Within r²SCAN+rVV10, one CH4 molecule in amorphous-phase GeSe2 (at one cell's bottleneck, in a ring of 10 Ge and 10 Se atoms, centred 2.56 Å from the nearest atom of the undisturbed glass, closest contact H to Se 2.61 Å, at the transition state) (remark: a learned potential made the glass) is found to have a total Bader charge of the molecule of -0.04 e, a bond length (maximum over the molecule's bonds) of 1.092 Å, a largest atomic displacement u_max (glass atoms only) of 1.05 Å and a deformation energy of the glass of 0.47 eV.